Computed values

When NiRh3B3 (#62) (rich: B) is calculated with r2SCAN, the E_surf for the lowest-energy termination of the most easily formed face in the B-rich limit is 2.06 J m⁻² and the Φ (lowest-energy face, lowest-energy termination, B-rich limit) is 4.97 eV.

When Pd2B (#58) is calculated with r2SCAN, the E_surf for the lowest-energy termination of the most easily formed face in the B-rich limit is 1.45 J m⁻² and the Φ (lowest-energy face, lowest-energy termination, B-rich limit) is 4.32 eV.

When ZrB (R-3m) is calculated with r2SCAN, the E_surf for the lowest-energy termination of the most easily formed face in the B-rich limit is 1.76 J m⁻² and the Φ (lowest-energy face, lowest-energy termination, B-rich limit) is 4.71 eV.